Computed values

polar orthorhombic (Pca21) ZrO2 with uncompensated vacancies on 3.12% of the O sites, (001) film at +2% biaxial strain, Zr32O62 cell
functional: HSE06 on r2SCAN+rVV10 geometries
remark: not checked against measurements
calculated band gap (counting any defect levels): 2.13 eV

rutile TiO2 supercell of 8 formula units containing 1 titanium vacancy and 2 W substituting for Ti, most stable configuration found, cell and ions fully relaxed, C2/m symmetry
functional: r2SCAN+rVV10
remark: not checked against measurements; its symmetry isn't settled
average Ti bond length: 1.938 angstrom
shortest nearest-neighbour bond length at Ti sites: 1.768 angstrom
effective number of nearest neighbors around Ti: 5.5
max. Ti displacement from ideal site: 0.18 angstrom
average W bond length: 1.883 angstrom
shortest nearest-neighbour bond length at W sites: 1.794 angstrom

isolated system of one neutral zirconium atom and one neutral cadmium atom, lowest-energy electronic state found
functional: scalar-relativistic r2SCAN
HOMO energy at 0.7 Å: -3.71 eV
HOMO energy at 0.8 Å: -3.12 eV
HOMO energy at 0.9 Å: -3.23 eV
HOMO energy at 1 Å: -3.52 eV
HOMO energy at 1.1 Å: -3.76 eV
HOMO energy at 1.2 Å: -3.87 eV

amorphous Si3N4 film surface with NH2 and NH site densities of 4.3 and 4.3 nm⁻², respectively, HfCl4 adsorbed on a full inhibitor layer of benzoic acid (bound by PhCOOH + NH2* → C7H5O2* + NH3; 4.3 per nm²), less one molecule per cell,, 10 Pa gas pressure, 1.16 nm² cell
functional: transition-state theory on HSE06-D3(BJ)//r2SCAN+rVV10
remark: not checked against measurements; one patch of a glass that a learned potential made; the slab has a lower form; with estimated vibrations
log10 θ_mol,eq (fractional, non-reactive) at 250 °C: -6.1

polar orthorhombic (Pca21) ZrO2, (111) film at +2% biaxial strain, single domain, axis 1 the long one and 3 along the polarization as counted from fluorite
functional: r2SCAN
remark: not checked against measurements
effective piezoelectric coefficient d33,f of a clamped film along the film normal: -1.21 pm/V

hydroxylated monoclinic HfO2(-111), with 2.3 terminal OH and 2.3 bridging OH per nm², Hf atom (in C4H12HfN2; bonded to 2 N, and to 4 O of the surface) of the adsorbed product of the step O-H* + O-Hf(NMe2)3* → (O)2Hf(NMe2)2* + HNMe2 (earlier: Hf(NMe2)4 binds at O-H and loses NMe2 as HNMe2), coverage 0.76 per nm²
functional: r2SCAN on r2SCAN+rVV10 geometries
remark: the product may have lower forms
ground-state Bader charge of Hf: 2.45 e
final-state Bader charge of Hf, including the core-hole charge: 2.52 e
increase in the adsorbate's Bader electron population with the core hole (an overestimate of the charge transfer): 0.49

reaction Hdmpd* → dmpd* + H* on Ru(10-11), Hdmpd: 2,4-dimethyl-1,3-pentadiene, dmpd: 2,4-dimethylpentadienyl
functional: harmonic transition-state theory on optB88-vdW//rev-vdW-DF2
remark: the same calculation in rev-vdW-DF2 missed its lab check on barriers
log10 k_fwd (s⁻¹) at 200 °C: 8.9
log10 k_fwd (s⁻¹) at 300 °C: 9.6
log10 k_fwd (s⁻¹) at 400 °C: 10.1
common logarithm of the rate constant of the back reaction in s⁻¹ per site, at 300 °C and unit coverages: 4.9
log10 of the reaction probability per gas-surface collision at 300 °C: 0.0

near-interface regular oxygen atom, a-HfO2 on a-In3GaZn2O8, 1.6 Å into the amorphous In3GaZn2O8 from interface 2, total charge +1, reaction: O-H → H on another O, sought towards the channel's middle
functional: r2SCAN + transition-state theory with a kT/h prefactor
remark: one path at one site in one model; the reactants have a lower arrangement; not checked against measurements
decadic logarithm of the forward rate constant in 1/s, corrected for zero-point energy, at 125 °C: 9.8
decadic logarithm of the forward rate constant in 1/s, corrected for zero-point energy, at 400 °C: 11.3

amorphous InGaZnO4 with a low mass density of 5.53 g cm⁻³, O atom (bonded to 3 In; 3.06 Å from the defect) at an O vacancy holding one H (charge +1; as H on metal; the missing O was bonded to 2 In and 1 Zn; nearest metals In at 1.9 Å, In at 2.0 Å, In at 3.2 Å, Zn at 3.4 Å and In at 3.4 Å)
functional: HSE06 on r2SCAN geometries
remark: such values missed their lab check; a learned potential made the glass; includes a lasting rearrangement of the glass
¹⁷O quadrupole coupling constant (C_Q): 4.55 MHz

MoO(CH3)Cl3_ads on molybdenum (111)
functional: r2SCAN+rVV10//rev-vdW-DF2
remark: the same calculation in rev-vdW-DF2 missed its lab check; some starts fell apart, so it may be short-lived
ΔEf (vs. Mo(s), CH4(g), HCl(g), H2O(g), H2(g)): -6.65 eV

Nb(110) bearing 7.3 terrace F per nm², etch step *NbO + *F → NbOF(g) (the Nb is an adatom, and takes F from the terrace), 1.23 nm² surface cell
functional: r2SCAN+rVV10
remark: not checked against measurements; the open-shell product is less sure
overall energy barrier, desorption included (largest energy rise from any state to any later state): 4.93 eV

Si, complex of arsenic on a lattice site and the silicon self-interstitial, in the q = +1 charge state
functional: r2SCAN
remark: such values missed their lab check; one k-point can split like atoms by about 0.3 eV; the frozen core may make Si's shifts 10 to 20% too large
initial-state ΔBE(Si 2p) vs. defect-free crystal (single atom at r = 4.5 Å from defect center): 0.30 eV